r²SCAN predicts that a Ga atom (with a share of the trapped electrons; neighbours O at 1.91, 1.92 and 2.02 Å; nearest metal Zn at 2.54 Å; 1.55 Å from the defect) at an O vacancy with one H 2.7 Å away (charge -1; as H on metal; the missing O was bonded to 1 In, 1 Ga and 1 Zn; the metals nearest to the vacant site are Ga at 1.6 Å, Zn at 1.7 Å, In at 2.3 Å, Zn at 3.2 Å and Zn at 3.7 Å) in amorphous In-Ga-Zn-O (In:Ga:Zn = 5:1:6) (remark: such values missed their lab check; a learned potential made the glass; it may ionize in a larger cell; metals trap two of the electrons, and in HSE06 such forms are almost never as stable as charge +1) has a quadrupole coupling C_Q of ⁷¹Ga of -26.1 MHz and a field-gradient asymmetry η of 0.84.

HSE06 on r2SCAN geometries gives a Ga atom (bonded to 4 O; 3.12 Å from the defect) at an O vacancy (charge +2; the missing O was bonded to 3 Ga; nearest metals Ga at 2.1 Å, Ga at 2.2 Å, Ga at 3.0 Å, Ga at 3.1 Å and Ga at 3.3 Å) in amorphous Ga2O3 (remark: such values missed their lab check; a learned potential made the glass) a quadrupole coupling C_Q of ⁷¹Ga of -17.3 MHz.

r2SCAN with semicore states predicts that a Ga atom (bonded to 5 O at 1.88 to 2.10 Å) (the higher in coupling of 2 such) in amorphous In-Ga-Zn-O (In:Ga:Zn = 2:1:1) (pristine structure from quench run 8) (remark: such values missed their lab check; a learned potential made the glass) has a quadrupole coupling C_Q of ⁷¹Ga of -18.1 MHz.

r²SCAN predicts that a Ga atom (bonded to 4 O; 3.93 Å from the defect) at an O vacancy holding one H (charge -1; as H on metal; the missing O was bonded to 1 In and 2 Ga; nearest metals Ga at 1.5 Å, In at 1.6 Å, Ga at 2.3 Å, Ga at 3.3 Å and In at 3.4 Å) in amorphous In-Ga-O with In:Ga = 1:2 (remark: such values missed their lab check; a learned potential made the glass; metals trap two of the electrons, and in HSE06 such forms are almost never as stable as charge +1) has a quadrupole coupling C_Q of ⁷¹Ga of -14.2 MHz and a field-gradient asymmetry η of 0.23.

r2SCAN with semicore states gives a Ga atom (bonded to 4 O at 1.81 to 1.88 Å) in amorphous In-Ga-Zn-O (In:Ga:Zn = 3:2:1) (pristine structure from quench run 3) (remark: such values missed their lab check; a learned potential made the glass; the sign means little, as η is near 1) a quadrupole coupling C_Q of ⁷¹Ga of -13.6 MHz.

r2SCAN with semicore states gives a Ga atom (bonded to 4 O at 1.82 to 1.90 Å) (the higher in coupling of 2 such) in amorphous Ga-Zn-O with Ga:Zn = 2:1 (pristine structure from quench run 4) (remark: such values missed their lab check; a learned potential made the glass) a quadrupole coupling C_Q of ⁷¹Ga of -17.7 MHz.

r²SCAN gives a Ga atom (bonded to 5 O; 3.89 Å from the defect) at an O vacancy with one H 2.7 Å away (charge -1; as H on metal; the missing O was bonded to 1 In and 3 Zn; the metals nearest to the vacant site are In at 1.4 Å, Zn at 2.2 Å, Zn at 2.4 Å, Zn at 3.0 Å and In at 3.2 Å) in a-InGaZnO4 (remark: such values missed their lab check; a learned potential made the glass; metals trap two of the electrons, and in HSE06 such forms are almost never as stable as charge +1; includes a lasting rearrangement of the glass) a quadrupole coupling C_Q of ⁷¹Ga of 9.7 MHz and a field-gradient asymmetry η of 0.61.

LAK on r2SCAN geometries predicts that a Ga atom (bonded to 5 O at 1.91 to 2.05 Å) in amorphous Ga-Zn-O with Ga:Zn = 5:1 (pristine structure from quench run 3) (remark: such values missed their lab check; a learned potential made the glass) has a quadrupole coupling C_Q of ⁷¹Ga of 13.6 MHz.

HSE06 on r2SCAN geometries gives a Ga atom (bonded to 4 O; 3.88 Å from the defect) at an O vacancy holding one H (charge +1; as H on metal; the missing O was bonded to 2 In and 2 Ga; nearest metals Ga at 1.9 Å, Ga at 2.2 Å, In at 2.4 Å, In at 2.4 Å and Zn at 3.5 Å) in amorphous In-Ga-Zn oxide (In:Ga:Zn = 2:3:1) (remark: such values missed their lab check; a learned potential made the glass) a quadrupole coupling C_Q of ⁷¹Ga of 15.4 MHz.

r²SCAN predicts that a Ga atom (bonded to 4 O; 3.75 Å from the defect) at interstitial H (charge -1; as H on metal; nearest metals Ga at 1.6 Å, Ga at 2.9 Å, In at 3.4 Å, In at 3.4 Å and Ga at 3.5 Å) in amorphous In-Ga-O with In:Ga = 1:5 (remark: such values missed their lab check; a learned potential made the glass; usually not the lowest form at this charge) has a quadrupole coupling C_Q of ⁷¹Ga of -14.9 MHz and a field-gradient asymmetry η of 0.57.

HSE06 on r2SCAN geometries predicts that a Ga atom (neighbours O at 1.83, 1.85 and 1.86 Å; H at 1.71 Å; nearest metal In at 3.04 Å; 1.71 Å from the defect) at an O vacancy holding one H (charge +1; as H on metal; the missing O was bonded to 2 Ga and 1 Zn; nearest metals Ga at 1.9 Å, Ga at 1.9 Å, Zn at 2.3 Å, Zn at 3.6 Å and Zn at 3.7 Å) in amorphous In-Ga-Zn oxide (In:Ga:Zn = 1:4:1) (remark: such values missed their lab check; a learned potential made the glass) has a quadrupole coupling C_Q of ⁷¹Ga of 13.6 MHz and a field-gradient asymmetry η of 0.72.

r²SCAN gives a Ga atom (bonded to 5 O; 3.97 Å from the defect) at an O vacancy (charge +2; the missing O was bonded to 2 In and 1 Ga; nearest metals Ga at 2.4 Å, In at 2.4 Å, In at 2.4 Å, Zn at 3.0 Å and In at 3.6 Å) in amorphous In-Ga-Zn-O (In:Ga:Zn = 1:2:1) (remark: such values missed their lab check; a learned potential made the glass) a quadrupole coupling C_Q of ⁷¹Ga of -19.6 MHz and a field-gradient asymmetry η of 0.30.

LAK on r2SCAN geometries predicts that a Ga atom (bonded to 4 O at 1.79 to 1.89 Å) in amorphous In-Ga-Zn-O (In:Ga:Zn = 1:3:6) (pristine structure from quench run 5) (remark: such values missed their lab check; a learned potential made the glass; the sign means little, as η is near 1) has a quadrupole coupling C_Q of ⁷¹Ga of -20.4 MHz.

LAK on r2SCAN geometries gives a Ga atom (with a share of the trapped electrons; neighbours O at 1.86, 1.87 and 1.89 Å; H at 1.53 Å; nearest metal Zn at 2.90 Å; 1.53 Å from the defect) at an O vacancy with one H 3.9 Å away (charge -1; as H on metal; the missing O was bonded to 3 Ga; the metals nearest to the vacant site are Ga at 1.3 Å, Ga at 1.5 Å, Zn at 1.8 Å, Zn at 3.2 Å and Zn at 3.3 Å) in amorphous Ga-Zn oxide (Ga:Zn = 1:1) (remark: such values missed their lab check; a learned potential made the glass; metals trap two of the electrons) a quadrupole coupling C_Q of ⁷¹Ga of -27.1 MHz and a field-gradient asymmetry η of 0.37.

LAK on r2SCAN geometries predicts that a Ga atom (bonded to 4 O; to 5 O without the defect; 2.59 Å from the defect) at an O vacancy (charge +2; the missing O was bonded to 1 In and 2 Ga; nearest metals Ga at 2.6 Å, In at 2.7 Å, In at 2.9 Å, Ga at 2.9 Å and Ga at 3.5 Å) in amorphous In-Ga-O with In:Ga = 2:1 (remark: such values missed their lab check; a learned potential made the glass; includes a lasting rearrangement of the glass) has a quadrupole coupling C_Q of ⁷¹Ga of 14.9 MHz.

LAK on r2SCAN geometries gives a Ga atom (bonded to 5 O; 3.24 Å from the defect) at an O vacancy holding one H (charge -1; as H on metal; the missing O was bonded to 1 In and 2 Ga; nearest metals Ga at 1.7 Å, In at 2.0 Å, Ga at 3.0 Å, Ga at 3.5 Å and Ga at 3.5 Å) in amorphous In-Ga oxide (In:Ga = 1:1) (remark: such values missed their lab check; a learned potential made the glass; it may ionize in a larger cell; metals trap two of the electrons, and in HSE06 such forms are almost never as stable as charge +1; includes a lasting rearrangement of the glass) a quadrupole coupling C_Q of ⁷¹Ga of 16.7 MHz.

LAK on r2SCAN geometries predicts that a Ga atom (bonded to 4 O; 2.31 Å from the defect) at interstitial H (charge -1; as a hydroxyl; nearest metals Ga at 2.3 Å, In at 2.7 Å, In at 2.8 Å, In at 2.9 Å and In at 3.1 Å) in amorphous In-Ga-O with In:Ga = 3:1 (remark: such values missed their lab check; a learned potential made the glass; metals trap two of the electrons, and in HSE06 such forms are almost never as stable as charge +1; includes a lasting rearrangement of the glass) has a quadrupole coupling C_Q of ⁷¹Ga of -20.9 MHz.

HSE06 on r2SCAN geometries predicts that a Ga atom (bonded to 6 O; to 5 O without the defect; 2.84 Å from the defect) at interstitial H (charge -1; as a hydroxyl; nearest metals In at 2.5 Å, In at 2.7 Å, In at 2.8 Å, Ga at 2.8 Å and Ga at 2.9 Å) in amorphous In-Ga-Zn-O (In:Ga:Zn = 10:1:1) (remark: such values missed their lab check; a learned potential made the glass; it may ionize in a larger cell; metals trap two of the electrons, and in HSE06 such forms are almost never as stable as charge +1) has a quadrupole coupling C_Q of ⁷¹Ga of 19.4 MHz.

r²SCAN gives a Ga atom (bonded to 4 O; 3.46 Å from the defect) at an O vacancy (charge 0; the missing O was bonded to 1 Ga and 2 Zn; nearest metals Ga at 1.5 Å, Zn at 1.5 Å, Zn at 1.9 Å, Ga at 3.0 Å and Zn at 3.3 Å) in amorphous Ga-Zn-O with Ga:Zn = 1:2 (remark: such values missed their lab check; a learned potential made the glass) a quadrupole coupling C_Q of ⁷¹Ga of -7.2 MHz and a field-gradient asymmetry η of 0.72.

LAK on r2SCAN geometries gives a Ga atom (bonded to 4 O at 1.82 to 1.90 Å) in amorphous In-Ga-Zn oxide (In:Ga:Zn = 1:1:2) (defect-free, quenched sample 7) (remark: such values missed their lab check; a learned potential made the glass; the sign means little, as η is near 1) a quadrupole coupling C_Q of ⁷¹Ga of 10.6 MHz.

LAK on r2SCAN geometries gives a Ga atom (neighbours O at 1.89, 1.95, 2.01 and 2.14 Å; H at 1.58 Å; nearest metal Ga at 2.81 Å; 1.58 Å from the defect) at an O vacancy with one H 3.6 Å away (charge -1; as H on metal; the missing O was bonded to 1 Ga and 3 Zn; the metals nearest to the vacant site are Zn at 1.2 Å, Ga at 1.6 Å, Zn at 2.4 Å, Ga at 3.0 Å and Ga at 3.5 Å) in amorphous In-Ga-Zn-O (In:Ga:Zn = 1:3:2) (remark: such values missed their lab check; a learned potential made the glass; metals trap two of the electrons, and in HSE06 such forms are almost never as stable as charge +1) a quadrupole coupling C_Q of ⁷¹Ga of -18.9 MHz and a field-gradient asymmetry η of 0.39.